| Compound | Symmetry | Case | Method | Smallest-magnitude principal value of the ¹³C hyperfine tensor [MHz] | Middle principal component of the carbon-13 HFC tensor (ordered by magnitude) [MHz] | ¹³C hyperfine principal value A_zz (largest in magnitude) [MHz] | Core polarisation term of the ¹³C isotropic HFCC [MHz] |
|---|---|---|---|---|---|---|---|
| carbon | Fd3̄m | Ga_C, charge 0, spin 1/2, about C3v symmetry, nucleus: C with 4 C at 1.49 to 1.56 Å, 1.49 Å from the atom with the most spin, mean of 3 alike | HSE06 | -6.15 | -14.5 | -15.7 | -1.40 |